DFT results

Calculations on Ni_2 cluster on the clean Ta-terminated θ-TaN(0001) surface (most stable configuration found, no reaction with the surface) with GGA-PBEsol (remark: the same calculation in r2SCAN+rVV10 missed its lab check) yield an energy per atom to break the cluster up completely into isolated adatoms on the surface of 0.02 eV, an energy required to detach a single atom from the cluster onto the bare surface as an isolated adatom of 0.03 eV, a ΔE per atom relative to bulk metal of -0.21 eV and a per-atom atomisation energy of the adsorbed cluster into gas-phase atoms, leaving the clean slab of 5.67 eV. Calculations on Ag_3 on F-terminated TiN(111), F filling every site of the next N layer (most stable configuration found, no reaction with the surface) with RPBE (remark: the same calculation in r2SCAN+rVV10 missed its lab check; an idealized termination) yield an energy per atom to break the cluster up completely into isolated adatoms on the surface of 0.79 eV, an energy required to detach a single atom from the cluster onto the bare surface as an isolated adatom of 0.81 eV, a ΔE per atom relative to bulk metal of 1.21 eV and a per-atom atomisation energy of the adsorbed cluster into gas-phase atoms, leaving the clean slab of 0.81 eV. Calculations on a 3-atom Co cluster on monolayer h-BN (lowest form found, unreacted with the surface) with rev-vdW-DF2 (remark: the same calculation in r2SCAN+rVV10 missed its lab check) yield an energy per atom to break the cluster up completely into isolated adatoms on the surface of 1.57 eV, an energy required to detach a single atom from the cluster onto the bare surface as an isolated adatom of 2.19 eV, a ΔE per atom relative to bulk metal of 3.04 eV and a per-atom atomisation energy of the adsorbed cluster into gas-phase atoms, leaving the clean slab of 2.13 eV. Calculations on a 2-atom In cluster on Co(0001) (lowest form found, unreacted with the surface) with RPBE (remark: the same calculation in r2SCAN+rVV10 missed its lab check) yield an energy per atom to break the cluster up completely into isolated adatoms on the surface of 0.01 eV, an energy required to detach a single atom from the cluster onto the bare surface as an isolated adatom of 0.03 eV and a per-atom atomisation energy of the adsorbed cluster into gas-phase atoms, leaving the clean slab of 2.43 eV. Calculations on an adsorbed Co cluster of 5 atoms on alpha-cristobalite SiO2 (101) having 4.9 Si-CH3 terminations per nm² (most stable configuration found, no reaction with the surface) with rev-vdW-DF2 (remark: the same calculation in r2SCAN+rVV10 missed its lab check; may include a change of the surface itself; a lower flat form between the capping groups may have been missed; rests on an intact structure that is metastable against reacting with the surface; a cluster changed between flat and heaped in this method; the flat form isn't level) yield an energy per atom to break the cluster up completely into isolated adatoms on the surface of 2.25 eV, an energy required to detach a single atom from the cluster onto the bare surface as an isolated adatom of 3.08 eV, a ΔE per atom relative to bulk metal of 2.58 eV, a per-atom atomisation energy of the adsorbed cluster into gas-phase atoms, leaving the clean slab of 2.59 eV and a reaction energy for dissociation into adsorbed fragments of 3 and 2 atoms of 3.58 eV. With rev-vdW-DF2, we obtain for W_5 on clean β-Si3N4(0001) (most stable configuration found, no reaction with the surface) (remark: the same calculation in r2SCAN+rVV10 missed its lab check; the surface is metastable, as it has a lower form; the flat form isn't level) an energy per atom to break the cluster up completely into isolated adatoms on the surface of 0.04 eV, an energy required to detach a single atom from the cluster onto the bare surface as an isolated adatom of -0.29 eV, a ΔE per atom relative to bulk metal of 1.63 eV and a per-atom atomisation energy of the adsorbed cluster into gas-phase atoms, leaving the clean slab of 7.10 eV. Calculations on Mo_4 cluster on the clean RuAl(110) surface (most stable configuration found, no reaction with the surface) with RPBE (remark: the same calculation in r2SCAN+rVV10 missed its lab check) yield an energy per atom to break the cluster up completely into isolated adatoms on the surface of 0.36 eV, an energy required to detach a single atom from the cluster onto the bare surface as an isolated adatom of 0.61 eV, a ΔE per atom relative to bulk metal of 1.04 eV, a per-atom atomisation energy of the adsorbed cluster into gas-phase atoms, leaving the clean slab of 4.61 eV and a reaction energy for dissociation into adsorbed fragments of 2 and 2 atoms of 1.22 eV. With rev-vdW-DF2, we obtain for a 3-atom W nanocluster on a single-layer 1T-PtSe2 nanosheet (most stable configuration found, no reaction with the surface) (remark: the same calculation in r2SCAN+rVV10 missed its lab check; includes a reaction with the surface; rests on an intact structure that is metastable against reacting with the surface; the flat form isn't level) an energy per atom to break the cluster up completely into isolated adatoms on the surface of -2.06 eV and an energy required to detach a single atom from the cluster onto the bare surface as an isolated adatom of -0.16 eV. With HSE06+D3(BJ)//r2SCAN+rVV10, we obtain for a 2-atom Ru cluster on bare Si0.5Ge0.5(100), with buckled dimers (p(2×2)) (best structure found, including reacted configurations) (remark: the same calculation in r2SCAN+rVV10 missed its lab check; may include a change of the surface itself; an atom lies within the surface; it reacts with the surface, and a lower structure may well be missing; the program warned about an electronic state) an energy per atom to break the cluster up completely into isolated adatoms on the surface of 0.74 eV and a per-atom atomisation energy of the adsorbed cluster into gas-phase atoms, leaving the clean slab of 4.89 eV. Calculations on Au5 cluster on W(110) (most stable configuration found, no reaction with the surface) with GGA-PBEsol (remark: the same calculation in r2SCAN+rVV10 missed its lab check) yield an energy per atom to break the cluster up completely into isolated adatoms on the surface of 0.08 eV, a ΔE per atom relative to bulk metal of -0.47 eV, a per-atom atomisation energy of the adsorbed cluster into gas-phase atoms, leaving the clean slab of 4.20 eV and a reaction energy for dissociation into adsorbed fragments of 3 and 2 atoms of 0.18 eV. Calculations on In4 cluster on freestanding monolayer MoS2 with one in 16 top S atoms missing (most stable configuration found, no reaction with the surface) with r2SCAN+rVV10 (remark: this method missed its lab check; each separated part has a vacancy of its own; the flat form isn't level) yield an energy per atom to break the cluster up completely into isolated adatoms on the surface of -0.28 eV, an energy required to detach a single atom from the cluster onto the bare surface as an isolated adatom of -0.34 eV and a reaction energy for dissociation into adsorbed fragments of 2 and 2 atoms of -0.46 eV. With GGA-PBEsol, we obtain for Ru5 cluster on Ag(111) (most stable configuration found, no reaction with the surface) (remark: the same calculation in r2SCAN+rVV10 missed its lab check; its magnetic state differs between methods) an energy per atom to break the cluster up completely into isolated adatoms on the surface of 2.26 eV, an energy required to detach a single atom from the cluster onto the bare surface as an isolated adatom of 2.73 eV, a ΔE per atom relative to bulk metal of 2.47 eV, a per-atom atomisation energy of the adsorbed cluster into gas-phase atoms, leaving the clean slab of 5.30 eV and a reaction energy for dissociation into adsorbed fragments of 3 and 2 atoms of 3.57 eV. With HSE06+D3(BJ)//r2SCAN+rVV10, we obtain for a 2-atom Ta cluster on bare GaAs(110) (lowest form found, including any reaction with the surface) (remark: the same calculation in r2SCAN+rVV10 missed its lab check; may include a change of the surface itself; it reacts with the surface, and a lower structure may well be missing) an energy per atom to break the cluster up completely into isolated adatoms on the surface of 0.91 eV and a per-atom atomisation energy of the adsorbed cluster into gas-phase atoms, leaving the clean slab of 6.15 eV. Calculations on Bi2 cluster on Mo(110) (most stable configuration found, no reaction with the surface) with GGA-PBEsol (remark: the same calculation in r2SCAN+rVV10 missed its lab check) yield an energy per atom to break the cluster up completely into isolated adatoms on the surface of -0.04 eV, an energy required to detach a single atom from the cluster onto the bare surface as an isolated adatom of -0.08 eV and a per-atom atomisation energy of the adsorbed cluster into gas-phase atoms, leaving the clean slab of 4.60 eV. Calculations on a 5-atom Cu cluster on Cu(111) (lowest form found, unreacted with the surface) with GGA-PBEsol (remark: the same calculation in r2SCAN+rVV10 missed its lab check) yield an energy per atom to break the cluster up completely into isolated adatoms on the surface of 0.39 eV, an energy required to detach a single atom from the cluster onto the bare surface as an isolated adatom of 0.65 eV, a ΔE per atom relative to bulk metal of 0.57 eV, a per-atom atomisation energy of the adsorbed cluster into gas-phase atoms, leaving the clean slab of 3.51 eV and a reaction energy for dissociation into adsorbed fragments of 3 and 2 atoms of 0.99 eV. Calculations on Cu_2 cluster on the clean ZrN(100) surface (most stable configuration found, no reaction with the surface) with RPBE (remark: the same calculation in r2SCAN+rVV10 missed its lab check) yield an energy per atom to break the cluster up completely into isolated adatoms on the surface of 0.10 eV, an energy required to detach a single atom from the cluster onto the bare surface as an isolated adatom of 0.20 eV, a ΔE per atom relative to bulk metal of 1.14 eV and a per-atom atomisation energy of the adsorbed cluster into gas-phase atoms, leaving the clean slab of 1.90 eV. Calculations on a 6-atom Zn cluster on monolayer WSe2 (lowest form found, unreacted with the surface) with r2SCAN+rVV10 (remark: this method missed its lab check; a larger cell may hold a lower, longer shape) yield an energy per atom to break the cluster up completely into isolated adatoms on the surface of 0.41 eV, an energy required to detach a single atom from the cluster onto the bare surface as an isolated adatom of 0.79 eV, a ΔE per atom relative to bulk metal of 1.10 eV, a per-atom atomisation energy of the adsorbed cluster into gas-phase atoms, leaving the clean slab of 0.59 eV, a reaction energy for dissociation into adsorbed fragments of 4 and 2 atoms of 0.97 eV and a reaction energy for dissociation into adsorbed fragments of 3 and 3 atoms of 0.92 eV. Calculations on a 2-atom Pt cluster on Ir(111) (lowest form found, unreacted with the surface) with r2SCAN+rVV10 (remark: this method missed its lab check) yield an energy per atom to break the cluster up completely into isolated adatoms on the surface of 0.15 eV, an energy required to detach a single atom from the cluster onto the bare surface as an isolated adatom of 0.31 eV, a ΔE per atom relative to bulk metal of 0.79 eV and a per-atom atomisation energy of the adsorbed cluster into gas-phase atoms, leaving the clean slab of 5.32 eV. With r2SCAN+rVV10, we obtain for a 2-atom W cluster on bare wurtzite ZnO(10-10) (lowest form found, unreacted with the surface) (remark: this method missed its lab check; rests on an intact structure that is metastable against reacting with the surface) an energy per atom to break the cluster up completely into isolated adatoms on the surface of 1.67 eV, an energy required to detach a single atom from the cluster onto the bare surface as an isolated adatom of 3.33 eV, a ΔE per atom relative to bulk metal of 3.95 eV and a per-atom atomisation energy of the adsorbed cluster into gas-phase atoms, leaving the clean slab of 4.40 eV. With r2SCAN+rVV10, we obtain for the Ta_3 cluster on H-terminated 4H-SiC(0001) (one H per top-layer Si atom) (best structure found, including reacted configurations) (remark: this method missed its lab check; it reacts with the surface, and a lower structure may well be missing) an energy per atom to break the cluster up completely into isolated adatoms on the surface of 1.89 eV, a ΔE per atom relative to bulk metal of 2.66 eV and a per-atom atomisation energy of the adsorbed cluster into gas-phase atoms, leaving the clean slab of 5.64 eV. With r2SCAN+rVV10, we obtain for W_2 cluster adsorbed on bare tetragonal W2N(001) adopting the β-Mo2N structure (most stable configuration found, no reaction with the surface) (remark: this method missed its lab check; rests on an intact structure that is metastable against reacting with the surface; the slab's magnetism may be an artefact; the surface is metastable, as it has a lower form) an energy per atom to break the cluster up completely into isolated adatoms on the surface of 0.33 eV, an energy required to detach a single atom from the cluster onto the bare surface as an isolated adatom of 0.66 eV, a ΔE per atom relative to bulk metal of 2.22 eV and a per-atom atomisation energy of the adsorbed cluster into gas-phase atoms, leaving the clean slab of 6.13 eV. With r2SCAN+rVV10, we obtain for Au2 cluster on H-terminated Si(111) (one H per top Si atom) (best structure found, including reacted configurations) (remark: this method missed its lab check; it reacts with the surface, and a lower structure may well be missing) an energy per atom to break the cluster up completely into isolated adatoms on the surface of 1.44 eV, a ΔE per atom relative to bulk metal of 1.22 eV and a per-atom atomisation energy of the adsorbed cluster into gas-phase atoms, leaving the clean slab of 2.60 eV. Calculations on a 2-atom Au cluster on bare NiSi(010), in the setting Pnma, whose b is the shortest axis (lowest form found, including any reaction with the surface) with r2SCAN+rVV10 (remark: this method missed its lab check; may include a change of the surface itself; it reacts with the surface, and a lower structure may well be missing; the thin slab distorts; the surface is metastable, as it has a lower form) yield an energy per atom to break the cluster up completely into isolated adatoms on the surface of -0.01 eV, a ΔE per atom relative to bulk metal of -0.25 eV and a per-atom atomisation energy of the adsorbed cluster into gas-phase atoms, leaving the clean slab of 4.07 eV. Calculations on an adsorbed tungsten cluster of 4 atoms on clean α-Al2O3(0001) (most stable configuration found, no reaction with the surface) with r2SCAN+rVV10 (remark: this method missed its lab check) yield an energy per atom to break the cluster up completely into isolated adatoms on the surface of 2.74 eV, an energy required to detach a single atom from the cluster onto the bare surface as an isolated adatom of 4.05 eV, a ΔE per atom relative to bulk metal of 3.36 eV, a per-atom atomisation energy of the adsorbed cluster into gas-phase atoms, leaving the clean slab of 4.99 eV and a reaction energy for dissociation into adsorbed fragments of 2 and 2 atoms of 5.14 eV. With GGA-PBEsol, we obtain for Au_5 cluster on the clean GaN(10-10) surface (most stable configuration found, no reaction with the surface) (remark: the same calculation in r2SCAN+rVV10 missed its lab check; a larger cell may hold a lower, longer shape) an energy per atom to break the cluster up completely into isolated adatoms on the surface of 0.89 eV, an energy required to detach a single atom from the cluster onto the bare surface as an isolated adatom of 1.03 eV, a ΔE per atom relative to bulk metal of 0.72 eV, a per-atom atomisation energy of the adsorbed cluster into gas-phase atoms, leaving the clean slab of 3.01 eV and a reaction energy for dissociation into adsorbed fragments of 3 and 2 atoms of 0.98 eV. With GGA-PBEsol, we obtain for a 2-atom Cu cluster on bare bixbyite In2O3(111) (most stable configuration found, no reaction with the surface) (remark: the same calculation in r2SCAN+rVV10 missed its lab check; rests on an intact structure that is metastable against reacting with the surface) an energy per atom to break the cluster up completely into isolated adatoms on the surface of -0.34 eV, an energy required to detach a single atom from the cluster onto the bare surface as an isolated adatom of -0.68 eV, a ΔE per atom relative to bulk metal of 1.39 eV and a per-atom atomisation energy of the adsorbed cluster into gas-phase atoms, leaving the clean slab of 2.69 eV. Calculations on a 2-atom Co cluster on bare Ge(100), with buckled dimers (p(2×2)) (lowest form found, including any reaction with the surface) with rev-vdW-DF2 (remark: the same calculation in r2SCAN+rVV10 missed its lab check; an atom lies within the surface; it reacts with the surface, and a lower structure may well be missing) yield an energy per atom to break the cluster up completely into isolated adatoms on the surface of 0.52 eV, a ΔE per atom relative to bulk metal of 0.48 eV and a per-atom atomisation energy of the adsorbed cluster into gas-phase atoms, leaving the clean slab of 4.69 eV. Calculations on Au2 cluster on Ta(110) (most stable configuration found, no reaction with the surface) with r2SCAN+rVV10 (remark: this method missed its lab check) yield an energy per atom to break the cluster up completely into isolated adatoms on the surface of -0.04 eV, an energy required to detach a single atom from the cluster onto the bare surface as an isolated adatom of -0.07 eV, a ΔE per atom relative to bulk metal of -0.91 eV and a per-atom atomisation energy of the adsorbed cluster into gas-phase atoms, leaving the clean slab of 4.73 eV. Calculations on W_2 cluster on the clean MgO(100) surface (most stable configuration found, no reaction with the surface) with r2SCAN+rVV10 (remark: this method missed its lab check) yield an energy per atom to break the cluster up completely into isolated adatoms on the surface of 1.82 eV, an energy required to detach a single atom from the cluster onto the bare surface as an isolated adatom of 3.64 eV, a ΔE per atom relative to bulk metal of 5.16 eV and a per-atom atomisation energy of the adsorbed cluster into gas-phase atoms, leaving the clean slab of 3.20 eV. With r2SCAN+rVV10, we obtain for supported Ir_3 on the bare CoSi2(111) surface terminated by the Si-Co-Si trilayer (best structure found, including reacted configurations) (remark: this method missed its lab check; it reacts with the surface, and a lower structure may well be missing) an energy per atom to break the cluster up completely into isolated adatoms on the surface of 0.05 eV, a ΔE per atom relative to bulk metal of -0.45 eV and a per-atom atomisation energy of the adsorbed cluster into gas-phase atoms, leaving the clean slab of 8.03 eV. With GGA-PBEsol, we obtain for Sn5 cluster on Ti(0001) (most stable configuration found, no reaction with the surface) (remark: the same calculation in r2SCAN+rVV10 missed its lab check; the program warned about an electronic state; the slab's magnetism may be an artefact) an energy per atom to break the cluster up completely into isolated adatoms on the surface of 0.14 eV, an energy required to detach a single atom from the cluster onto the bare surface as an isolated adatom of 0.14 eV, a per-atom atomisation energy of the adsorbed cluster into gas-phase atoms, leaving the clean slab of 4.70 eV and a reaction energy for dissociation into adsorbed fragments of 3 and 2 atoms of 0.11 eV. With rev-vdW-DF2, we obtain for Ag_4 cluster on the clean AlN(10-10) surface (most stable configuration found, no reaction with the surface) (remark: the same calculation in r2SCAN+rVV10 missed its lab check) an energy per atom to break the cluster up completely into isolated adatoms on the surface of 0.69 eV, an energy required to detach a single atom from the cluster onto the bare surface as an isolated adatom of 1.06 eV, a ΔE per atom relative to bulk metal of 0.63 eV, a per-atom atomisation energy of the adsorbed cluster into gas-phase atoms, leaving the clean slab of 2.13 eV and a reaction energy for dissociation into adsorbed fragments of 2 and 2 atoms of 0.32 eV.